Calculated properties

According to PBEsol, Hf3RuPd2 [P4/mmm] has a bulk elastic modulus of 178 GPa.

According to PBEsol, Sr2NbO4 [I4/mmm] has a bulk elastic modulus of 140 GPa.